Calculated properties

| compound | space group | theory | ΔE_mix vs. P-43m Zr3SnO8 and P-43m Hf3SnO8 [meV atom⁻¹] |
|---|---|---|---|
| HfO8SnZr2 | P-42m | HSE06 | 0.467 |